| Compound | Space group | System | Functional | Remark | top zone-centre optical mode [cm-1] |
|---|---|---|---|---|---|
| hexagonal RuTiGe | P-62m, hexagonal | - | MACE-MPA-0 (machine-learned potential) | doubtful: it relaxed to a cell whose proportions differ from the given one's by over 8%; without LO-TO splitting | 275 |
| tetragonal Rb4SSe | P4/mmm, tetragonal | -0.5% (001) biaxial strain | HSE03+SOC | without LO-TO splitting | 157 |
| rhombohedral TaLaBa2O6 | R-3, rhombohedral | - | r2SCAN | without LO-TO splitting | 785 |
| monoclinic ZrHfCa2As4 | P2/m, monoclinic | - | HSE06 | without LO-TO splitting | 239 |